With HSE06 hybrid DFT, we obtain for a complex of a substitutional Ti impurity at the Hf site and a H interstitial defect in ferroelectric orthorhombic HfO<sub>2</sub> a metastable transition level (5-/4-) above E<sub>v</sub> of 5.93 eV and a metastable transition level (5-/4-) below E<sub>c</sub> of 0.16 eV.